formula, space group, theory, result
tetragonal Zr2SiAsSe2, No. 115, r²SCAN+rVV10, Si–As nearest-neighbor distance 2.62 Å; Zr–Si nearest-neighbor distance 2.80 Å; Zr–Se nearest-neighbor distance 2.81 Å
FeIBr5, C2/c, r²SCAN+U+rVV10, Fe–Br nearest-neighbor distance 2.29 Å; I–Br nearest-neighbor distance 2.76 Å
triclinic Sr6MnIn(BO3)6, No. 2, r²SCAN+U, B–O nearest-neighbor distance 1.36 Å; Mn–O nearest-neighbor distance 1.95 Å; In–O nearest-neighbor distance 2.17 Å; Sr–O nearest-neighbor distance 2.51 Å
K2RuOsP2, P-4m2, r²SCAN+rVV10, Os–P nearest-neighbor distance 2.32 Å; Ru–P nearest-neighbor distance 2.32 Å; K–P nearest-neighbor distance 3.31 Å